r2SCAN meta-GGA run on La2Ti2O7 (C2/m) finished: enthalpy of formation = -3.60 eV atom⁻¹
LAK run on HfZr2NiSi4 (Pm) (remark: doubtful: it includes the strain energy of another functional's geometry) finished: enthalpy of formation = -0.52 eV atom⁻¹
HSE06 hybrid DFT run on Ba3GeAlSn2 (Imm2), -1.5% uniaxial strain along [100] finished: average volume per atom = 34.7 Å³ per atom
EAM (force field) run on Ag3Cu7 (C2/m) finished: lowest zone-center optical phonon frequency (negative if imaginary) = 47.50 cm-1
TM run on SnPt4S10 (C2/m), at 3 GPa finished: theoretical band gap = 0.49 eV
DFT (PBEsol) run on Mn3Rh (P-4m2) (remark: doubtful) finished: lattice constant c = 3.644 Å
PBE0 run on RuO4 (C2/c) finished: theoretical band gap = 4.23 eV
RPA@r2SCAN run on SrGeTe2 (P4/mmm) finished: enthalpy of formation = -0.85 eV atom⁻¹